PBEsol (partly with r2SCAN force constants) + T-matrix and Boltzmann transport predicts that substitutional N (N_C) in diamond (C) (neutral charge state, 1 unpaired electron, defect concentration 1 × 10²⁰ cm⁻³) (remark: the same calculation in r2SCAN missed its lab check; leaves out scattering by the defect's spin or reorientation; from a small supercell, whose images affect the defect strongly) has a mean phonon-defect scattering rate (4 THz) of 0.10 ns⁻¹, a mean phonon-defect scattering rate (6 THz) of 0.56 ns⁻¹, a mean phonon-defect scattering rate (8 THz) of 2.1 ns⁻¹, a mean phonon-defect scattering rate (12 THz) of 19 ns⁻¹, a mean phonon-defect scattering rate (16 THz) of 74 ns⁻¹ and a mean phonon-defect scattering rate (24 THz) of 61 ns⁻¹. RPBE gives Ag on Mo's site in MoSi2 [I4/mmm] (remark: not checked against measurements) a formation energy relative to that of Ag's most stable site (extreme Mo-rich limit, where a native defect costs no energy) of 4.64 eV, a formation energy relative to that of Ag's most stable site (extreme Si-rich limit, where a native defect costs no energy) of 0.00 eV and a formation energy relative to that of Ag's most stable site (chemical potentials midway between their two extremes) of 0.62 eV. PBEsol + a Boltzmann size-effect model predicts that B19 MoRh [Pmma] ((010) single crystal, transport along [100], fully diffuse surface scattering (p = 0)) (remark: not checked against measurements; its bulk resistivity comes from a calculation that missed its lab check; the lattice has imaginary phonons at 295 K in one or more functionals) has a thin-film resistivity at 295 K (5 nm thick) of 16.3 μΩ cm, a thin-film resistivity at 295 K (10 nm thick) of 13.9 μΩ cm and a thin-film resistivity at 295 K (20 nm thick) of 12.6 μΩ cm. PW6B95-D3(BJ)//ωB97X-D3(BJ) predicts that the product complex of the gas-phase reaction Al(CH3)3 + Si(OH)3(Si(OH)3) → Al(Si(OH)3)(CH3)2 + Si(OH)3(CH3) (singlet; second reactant: a molecular model of an oxygen vacancy, which is an Si-Si bond; surface modeled: silica) (remark: not checked against measurements) has an enthalpy at 298 K relative to the separated reactants of -142.0 kJ/mol. RPBE//rev-vdW-DF2 predicts that *MoCl4 → *MoCl3 + *Cl on C2H5*-precovered Mo(110), 3.6 C2H5* nm⁻² (supercell area of 1.12 nm²) (remark: it may split as it lands; further bonds break past the saddle) has an activation barrier from the adsorbed reactant of 0.20 eV. DD-PBE0 on HSE06 geometries gives an As–N defect pair (As_Si–N_i) in diamond cubic Si [Fd-3m] (charge +1, spin 1/2, about C1 symmetry, nucleus: Si with 4 Si at 2.33 to 2.36 Å, 3.72 Å from the atom with the most spin, the lower in isotropic coupling's size of 2 such) (remark: this charge is never the stable one) a net spin on the atom (in its Voronoi cell) of 0.030 electrons. HSE06 gives N on O's site with added F near the interface of amorphous SiO2 on amorphous InGaZnO4 (model 2) (1.5 Å into the amorphous InGaZnO4 from interface 1) (remark: one site in one model; this method missed its lab check) an isotropic N-14 hyperfine coupling of the atom with the most spin (charge state +3) of 39.8 MHz. harmonic transition-state theory on rev-vdW-DF2 gives the reaction Cu(CH3CH(CH2)NC(CH3)NCH(CH3)CH3)* → Cu* + CH3CH(CH2)NC(CH3)NCH(CH3)CH3* on Al-terminated θ-CuAl2(001) (remark: this method missed its lab check on barriers; the saddle has no imaginary mode on a rigid slab; the surface itself rearranges) a log10 of the forward rate constant in s⁻¹ (200 °C) of 5.8, a log10 of the forward rate constant in s⁻¹ (300 °C) of 6.9 and a log10 of the forward rate constant in s⁻¹ (400 °C) of 7.7. RPBE gives Al on Si sites of the (113) twin boundary in the C54 polymorph of TiSi2 (1.4 solutes/nm², a < b < c setting) (remark: not checked against measurements) a segregation energy from the same sort of site in bulk TiSi2 (negative if bound) (most stable site) of -0.64 eV. transition-state theory on ωB97M-V//r2SCAN+rVV10 gives the reaction O-H* + Zr(NMe2)4 → O-Zr(NMe2)3* + HNMe2 (Zr(NMe2)4 = tetrakis(dimethylamido)zirconium) on a-Al2O3 (7.2 OH/nm²) (10 Pa gas pressure, 1.11 nm² cell) (remark: r2SCAN+rVV10 missed its lab check on sticking probabilities; crowded by its periodic images; includes a surface proton's move; one patch of a glass that a learned potential made; the slab has a lower form) a log10 of the net rate per site in s⁻¹, ignoring competing reactions (150 °C) of 4.2, a log10 of the net rate per site in s⁻¹, ignoring competing reactions (250 °C) of 4.1, a log10 of the net rate per site in s⁻¹, ignoring competing reactions (350 °C) of 4.1 and a log10 of the net rate per site in s⁻¹, ignoring competing reactions (450 °C) of 4.1. HSE06 on r2SCAN+rVV10 geometries gives antipolar orthorhombic (Pbca) ZrO2 doped with 12.5 cat.% Dy, charge-compensated by oxygen vacancies on 3.12% of the O sites (cell and ions relaxed to zero stress, single Zr28Dy4O62 SQS cell) (remark: not checked against measurements; a more distorted form of the stress-free polar phase is lower; 4f levels left out) a highest filled level relative to the polar Pca21 phase's (aligned at the anions) of -0.07 eV and a lowest empty level relative to the polar Pca21 phase's (aligned at the anions) of 0.18 eV. r2SCAN+rVV10//rev-vdW-DF2 gives loss of a C atom from CH3NC(C)O* to the Ru(10-11) surface, leaving CH3NCO* + C* (remark: the same calculation in rev-vdW-DF2 missed its lab check) an activation barrier from the adsorbed reactant of 0.62 eV. rev-vdW-DF2 predicts that interstitial vanadium inside the layer in free-standing monolayer 2H-MoTe2 (remark: not checked against measurements) has a formation energy when neutral (from bcc V) of 1.03 eV. r2SCAN predicts that an In atom (bonded to 5 O; to 6 O without the defect; 3.04 Å from the defect) at an O vacancy (charge +2; the missing O was bonded to 2 In, 1 Ga and 1 Zn; nearest metals Ga at 2.2 Å, Zn at 2.4 Å, In at 2.4 Å, In at 3.0 Å and Zn at 3.4 Å) in amorphous InGaZnO4 (a-InGaZnO4) (remark: such values missed their lab check, which had only other elements; a learned potential made the glass; the sign means little, as η is near 1) has a quadrupole coupling C_Q of ¹¹⁵In of 327 MHz and a field-gradient asymmetry η of 0.93. scalar-relativistic CCSD(T) predicts that the krypton–hafnium neutral-atom pair in isolation (most stable electronic state found, E = 0 for the dissociated atoms) (remark: not checked against measurements; lacks spin-orbit coupling, which matters here) has an interaction energy (1.1 Å apart) of 143.3 eV, an interaction energy (1.2 Å apart) of 96.24 eV, an interaction energy (1.3 Å apart) of 65.06 eV, an interaction energy (1.4 Å apart) of 44.63 eV, an interaction energy (1.5 Å apart) of 30.93 eV and an interaction energy (1.6 Å apart) of 21.58 eV. HSE06 (relaxed in HSE06) predicts that substitutional F at the O site in a-InGaZnO with In:Ga:Zn = 3:2:1 (O site with d(O–Ga) = 1.84 Å and d(O–In) = 2.08, 2.11 Å in the defect-free cell, εF at CBM, μ = ½E(F2) and ½E(O2)) (remark: a learned potential made the glass; not checked against measurements; one site in one model; includes a lasting rearrangement of the glass) has a formation energy (charge -1) of 0.88 eV. HSE06 predicts that interstitial F in amorphous In-Ga-Zn oxide (In:Ga:Zn = 5:1:6) (at a site where it rests at charge -1 as a fluoride ion, with F bonded to Zn at 1.99 Å, In at 2.06 Å, Fermi level at the conduction band minimum, against ½F2) (remark: a learned potential made the glass; not checked against measurements; one site in one model) has a formation energy (charge -1) of -2.87 eV. HSE06 on r2SCAN geometries gives an O atom (neighbours Ga at 1.84 Å (which has 4 O), Ga at 1.89 Å (3 O), Zn at 2.14 Å (4 O), Zn at 2.24 Å (5 O); 5.15 Å from the defect) at an O vacancy holding one H (charge 0; as H on metal; the missing O was bonded to 1 In and 3 Ga; nearest metals Ga at 1.8 Å, Ga at 2.0 Å, Ga at 2.4 Å, In at 2.5 Å and Ga at 3.3 Å) in amorphous In-Ga-Zn-O (In:Ga:Zn = 1:4:1) (remark: a learned potential made the glass; this form is never the stable one in HSE06) a net s spin on the atom (in its PAW sphere) of 0.005 electrons and a net p spin on the atom (in its PAW sphere) of 0.049 electrons. r2SCAN gives SnO2:Si (P42/mnm, 4.17% of the Sn sublattice, [Si] = 1.1×10²¹ cm⁻³) (neutral dopants in a periodic supercell, undoped r2SCAN lattice parameters, without SOC) (remark: not checked against measurements) a shift on doping of the lowest level into which the valence band edge splits of -0.285 eV, a spectral weight of the lowest level into which the valence band edge splits of 12 %, a shift on doping of the second-lowest level into which the valence band edge splits of 0.152 eV and a spectral weight of the second-lowest level into which the valence band edge splits of 85 %. r2SCAN+rVV10 gives a wurtzite GaN(0001) film sandwiched between two Ir(111) electrodes under short-circuit boundary conditions (8 cation planes thick, fcc Ir strained to fit the film, abrupt single-domain model, at the interface that the polarization points away from) (remark: not checked against measurements) an areal density of contacts from the film's N to the electrode's Ir of 11.4 per nm², a shortest length of contacts from the film's N to the electrode's Ir of 2.15 Å, a mean length of contacts from the film's N to the electrode's Ir of 2.15 Å, an areal density of contacts from the film's Ga to the electrode's Ir of 19.0 per nm², a shortest length of contacts from the film's Ga to the electrode's Ir of 2.71 Å and a mean length of contacts from the film's Ga to the electrode's Ir of 3.06 Å. r2SCAN predicts that the recoil ejection of Ag from the surface of bare Ag(111) (kick along the outward normal to the Ag atom, which has 9 Ag-Ag bonds to the surface and is outermost, 0.86 nm² cell at 0 K) has a mean length of its Ag-Ag bonds to the surface (before the kick) of 2.89 Å, a Bader charge of the kicked Ag (before the kick) of -0.02 e and a mean Bader charge of the Ag bonded to it (before the kick) of -0.01 e. ωB97M-V//ωB97X-D3(BJ) predicts that the gas-phase dissociative electron attachment e⁻ + GeOBr → GeBr + O⁻ (remark: not checked against measurements) has a thermochemical threshold energy at 0 K of 2.50 eV. rev-vdW-DF2 gives AlFI2 on Al-terminated γ-TiAl(110) (remark: this method missed its lab check; some starts fell apart, so it may be short-lived) an adsorption energy (negative if bound) of -2.35 eV and a formation energy (against Al(s), HF(g), HI(g) and H2(g)) of -5.39 eV. DD-r2SCAN predicts that As on Si's site next to a vacancy of C in 4H-SiC [P63mc] (in its lowest form at each charge) (remark: not checked against measurements) has a lowest principal value of the elastic dipole (positive if it expands the crystal) (charge +1, Fermi level at the valence band top) of -4.7 eV, a middle principal value of the elastic dipole (positive if it expands the crystal) (charge +1, Fermi level at the valence band top) of -4.7 eV and a highest principal value of the elastic dipole (positive if it expands the crystal) (charge +1, Fermi level at the valence band top) of 15.3 eV. PBE0-D3(BJ)//ωB97X-D3(BJ) gives gaseous Al(CF3)Cl (name: chloro(trifluoromethyl)aluminium) (remark: not checked against measurements) a vertical ionization energy of 8.92 eV, an adiabatic ionization energy (the cation is rearranged) of 6.67 eV, a vertical electron affinity of 1.78 eV, an adiabatic electron affinity of 2.27 eV and an anion vertical detachment energy of 2.73 eV. HSE06-D3(BJ) on r2SCAN+rVV10 geometries gives a parallel-stacked heterobilayer of PtS2 on GaS sliding from the AbbA BcA to the AbbA CaB configuration (site order bottom to top, uppercase = anion, coherently strained layers) (remark: not checked against measurements) a change in the electrostatic potential step (vacuum above minus below) of 89.9 mV and a switchable 2D polarization (half the magnitude of the change in the vertical dipole per area) of 0.398 pC/m. PBEsol predicts that an NbOI2-type monolayer of NbOBr2 (in a form that is antipolar, with alternate rows of cells reversed, on the polar form's lattice) (remark: not checked against measurements) has an energy relative to the polar form of 0.7 meV per 8-atom cell. r2SCAN on r2SCAN+rVV10 geometries predicts that a C atom (in CH3; bonded to 3 H, and to O of the surface) of reacted AlMeCl2 (split into AlCl2 (on Ir and O) and CH3 (on O)) on Ir(111), with a quarter layer of O in fcc hollows (2×2) (coverage 0.98 per nm²) (remark: other products may be lower) has a Bader charge of C (ground state) of 0.43 e, a Bader charge of C (with the core hole, counting its charge) of -0.61 e and an adsorbate's gain of Bader electrons with the core hole (which overstates the charge transfer) of 0.83. r2SCAN+rVV10 gives one-layer-thick MoS2 with 0.7 × 10¹⁴ S atoms/cm² each replaced by 2 O (1.40 nm² supercell) a mean Bader charge (added O bonded to 3 Mo) of -1.05 e and a mean O-Mo bond length (added O bonded to 3 Mo) of 2.081 Å. DD-RSH-CAM predicts that the Cu interstitial (Cu_i) in Pb2ZrTiO6 [R3m] (remark: a lower state may be missing; less sure for a partly filled d or f shell; this method missed its lab check) has a transition level above valence band (+2/+1) of 2.97 eV and a transition level below conduction band (+2/+1) of 1.42 eV. rev-vdW-DF2 predicts that D022 Al3Ti has a formation energy of -0.40 eV per atom. When it is measured, the formation enthalpy is -146.4 kJ/mol (DO22, 298 K). LAK on r2SCAN geometries predicts that a Zn atom (bonded to 4 O at 1.93 to 1.99 Å) in amorphous In-Ga-Zn-O (In:Ga:Zn = 4:2:3) (non-defective cell, melt-quench realization 6) (remark: such values missed their lab check; a learned potential made the glass; the sign means little, as η is near 1) has a quadrupole coupling C_Q of ⁶⁷Zn of -6.3 MHz.